## cubic B₄As₃P in P-43m, cubic
MACE-MPA-0 (machine-learned potential) results
estimated Vickers hardness (empirical correlation): 12.60 GPa
longitudinal sound speed in the polycrystalline material: 7.814 km/s
S-wave velocity of the polycrystalline material: 4.228 km/s
Debye temperature ΘD from the average sound velocity: 593.0 K

## rhombohedral NbTi₂RuN₄ in R3m, rhombohedral
r²SCAN results
D(E) averaged from about 0.2 eV below to about 0.2 eV above EF: 0.321 states/eV per atom